[HSE06 at r2SCAN's lattice] α-quartz O2Si, (F_O + H_i) complex, defect charge 0, C1 point symmetry: d(H–Si) at the defect = 1.440 angstrom, d(F–Si) at the defect = 1.578 angstrom